Calculated properties

Formula, Case, Functional, Remark, Result
reaction Ni(CH2CHCH2)(Cp)* → Ni(CH2CHCH)(Cp)* + H* on Ni/Si-terminated NiSi(111) precovered with 4.3 I per nm², 1.16 nm² cell, r2SCAN+rVV10//rev-vdW-DF2, "the same calculation in rev-vdW-DF2 missed its lab check on clean surfaces' barriers; the layer rearranges into a higher form than its reference, and a lower one may exist; any barrier to entering the layer is left out", energy of the transition state relative to the gas-phase reactant 0.12 eV
reaction N2H4* → NH2NH* + H* on Ir(211) precovered with 1.6 hfac per nm², "1.82 nm² cell, hfac: hexafluoroacetylacetonate", optB88-vdW//rev-vdW-DF2, the same calculation in rev-vdW-DF2 missed its lab check on clean surfaces' barriers; any barrier to entering the layer is left out, energy of the transition state relative to the gas-phase reactant -1.62 eV
reaction Rh(Me-amd)(CO)2* → Rh(CO)2* + Me-amd* on Rh(111) precovered with 10.2 H per nm², "1.57 nm² cell, Me-amd: N,N'-dimethylacetamidinate", r2SCAN+rVV10//rev-vdW-DF2, "the same calculation in rev-vdW-DF2 missed its lab check on clean surfaces' barriers; the barrier may be far too high, as the path may not begin at the reactant's lowest pose; DFT didn't follow the whole path; the slab's lower magnetic state isn't used", "energy of the transition state relative to the gas-phase reactant -3.61 eV; energy of the transition state less that on the clean surface, both relative to the gas 0.32 eV"
reaction Ru(C2H5)Cp(CO)2* → Ru(CH3CH)Cp(CO)2* + H* on Ru(10-15) precovered with 8.9 O per nm², 1.69 nm² cell, RPBE//rev-vdW-DF2, "the layer has a lower arrangement that the search missed; the layer rearranges into a higher form than its reference, and a lower one may exist; the search may have missed a lower arrangement of the layer; any barrier to entering the layer is left out", energy of the transition state relative to the gas-phase reactant 0.96 eV
surface reaction SiH4_ads → SiH3_ads + H_ads on Mo(321) with 5.4 × 10¹⁴ cm⁻² of preadsorbed Si, 1.11 nm² cell, RPBE//rev-vdW-DF2, -, energy of the transition state relative to the gas-phase reactant -0.91 eV
reaction Ti(C6H6)2* → Ti(cyclo[CCHCHCHCHCH])(C6H6)* + H* on Si-terminated C54-TiSi2(111) precovered with 3.9 N(CH3)2 per nm², 1.82 nm² cell, RPBE//rev-vdW-DF2, "the surface itself rearranges; the layer rearranges into a higher form than its reference, and a lower one may exist; the search may have missed a lower arrangement of the layer", energy of the transition state relative to the gas-phase reactant 3.89 eV
the reaction Cu(dmap)2* → Cu(dmap)* + dmap* on Al-terminated θ-CuAl2(001) precovered with 5.5 C2H5 per nm², "1.83 nm² cell, dmap: 1-dimethylamino-2-propoxide", RPBE//rev-vdW-DF2, "the surface itself rearranges; the layer rearranges into a higher form than its reference, and a lower one may exist; any barrier to entering the layer is left out", energy of the transition state relative to the gas-phase reactant 3.55 eV
"SiH2Cl2* → SiHCl2* + H* on I-precovered, Si-terminated TaSi2(10-12) (6.5 I/nm²)", 1.53 nm² cell, optB88-vdW//rev-vdW-DF2, "the same calculation in rev-vdW-DF2 missed its lab check on clean surfaces' barriers; the barrier may be too high, as the path starts above the reactants' lowest state; the layer rearranges into a higher form than its reference, and a lower one may exist; the search may have missed a lower arrangement of the layer", energy of the transition state relative to the gas-phase reactant 2.42 eV
SiH3N(CH3)2* → SiH2N(CH3)2* + H* on Co/Si-terminated CoSi(100) with 3.4 preadsorbed N(CH3)2 per nm², 1.17 nm² cell, rev-vdW-DF2, "this method missed its lab check on clean surfaces' barriers; the layer rearranges into a higher form than its reference, and a lower one may exist", "energy of the transition state relative to the gas-phase reactant -1.12 eV; energy of the transition state less that on the clean surface, both relative to the gas 0.85 eV"
"SiH2I2(ads) → SiH2I(ads) + I(ads) on Si-terminated CoSi2(111), PF3-precovered at 1.8 nm⁻²", 1.12 nm² cell, rev-vdW-DF2, this method missed its lab check on clean surfaces' barriers; any barrier to entering the layer is left out, energy of the transition state relative to the gas-phase reactant -0.10 eV
Si3H8(a) → SiH3SiH2SiH2(a) + H(a) on Si-terminated t-MoSi2(112) predosed to a coverage of 6.5 Br atoms/nm², 1.24 nm² cell, rev-vdW-DF2, "this method missed its lab check on clean surfaces' barriers; the layer has a lower arrangement that the search missed; the surface itself rearranges; the layer rearranges into a higher form than its reference, and a lower one may exist", energy of the transition state relative to the gas-phase reactant 0.67 eV
"HfSi(210) surface reaction SiHI3* → SiI3* + H* (Si-terminated slab, cell edges b < c < a)", -, rev-vdW-DF2, "this method missed its lab check; it probably has a faster way to split; only an estimate, as no saddle converged; further bonds break past the saddle", energy of the transition state relative to the gas-phase reactant -1.64 eV
the reaction Al(CH3)3* → Al(CH3)2* + CH3* on Al-terminated RuAl(100) precovered with 11.2 CO per nm², 1.07 nm² cell, rev-vdW-DF2, "this method missed its lab check on clean surfaces' barriers; the surface itself rearranges; the layer rearranges into a higher form than its reference, and a lower one may exist; the path may rise further; only an estimate, as no saddle converged", energy of the transition state relative to the gas-phase reactant 3.87 eV